Simulation summary

compound, space group, system, functional, d_min(S-Cu) [Å], off-center displacement of S [Å]
Cu, "Fm3̄m, no. 225", "pair of substitutional F and S atoms on the Cu sublattice, 108-site supercell, 2.91 Å apart, on lattice sites 2.53 Å apart, sharing no host neighbours", r2SCAN meta-GGA, 2.51, 0.02